Calculated properties

IrFeYSi2 (I-4m2) (biaxially strained by -1% in the (001) plane) was studied in DFT (PBEsol), where its average volume per atom equals 15.2 Å3/atom.